According to rigid-ion Morse (force field), LiNbO3-type ZnGeO$_3$ (R3c, rhombohedral) has a volume per atom of 9.4 A^3/atom.
According to r²SCAN+rVV10, Pd replacing Ni (PdNi) (4-fold site) in orthorhombic Ca$_2$Ni$_3$GaSi$_4$ (C222, orthorhombic) (1/9 substitution) has an electronic DOS in a window of about ±0.4 eV centered on the Fermi energy of 0.362 states/eV per atom.
According to HSE06, the (100) surface of Nb3Ru4Cu (I4/mmm) (11.0 Å film) has an electronic DOS in a window of about ±0.2 eV centered on the Fermi energy of 0.402 states/eV per atom.
At the HSE06 level, a neutral Sb vacancy in Al5As4Sb (Cm) (50-atom cell, from the pure elements) (remark: doubtful: it includes the strain energy of another functional's geometry) shows an energy of formation of 3.27 eV.
At the PBEsol level, Ca2PtSi (P21/m) shows a bulk modulus B of 49 GPa.
At the HSE06 level, tetragonal Rb$_2$OsO$_4$ (I$\bar{4}$2m, tetragonal) shows a stiffness matrix element C44 of 2.10 GPa, a Poisson's ratio (Hill) of 0.397, a speed of sound (longitudinal, polycrystalline) of 2.252 km/s, a v$_t$ (polycrystal) of 0.929 km/s and a Debye temperature from elastic constants of 105.9 K.
At the optPBE-vdW level, monoclinic IrSi (100) (P2$_1$/c, monoclinic) (film 4.2 angstroms in thickness) shows a γ$_{surf}$ of 1.56 J m-2.
According to PBEsol, tetragonal K$_2$CdGeSe$_4$ (100) (I$\bar{4}$2m, tetragonal) (film 11.9 angstroms in thickness) has a valence band maximum below the vacuum level of 5.68 eV.
According to HSE06, orthorhombic La$_2$Au$_4$AgGa$_3$ (C222, orthorhombic) has an electronic DOS in a window of about ±0.4 eV centered on the Fermi energy of 0.472 states/eV per atom.
According to PBEsol, the neutral P vacancy (VP) (site 4 of 6) in rhombohedral Ga$_7$P$_6$Sb (R3m, rhombohedral) (42-atom supercell) (remark: doubtful) has a net spin magnetisation per cell of 0.001 Bohr magnetons and a largest single-site spin moment (m$_{max}$) of 0.000 Bohr magnetons.
According to SG4, the (001) surface of BiInS3 (Pnma) (13.0 Å film) (remark: doubtful: it includes the strain energy of another functional's geometry) has a γ$_{surf}$ of 0.10 J m-2.
According to PBEsol, the neutral S vacancy (VS) in rhombohedral CuSn$_2$SeS$_3$ (R$\bar{3}$m, rhombohedral) (28-atom supercell) has an electronic DOS in a window of about ±0.4 eV centered on the Fermi energy of 0.292 states/eV per atom.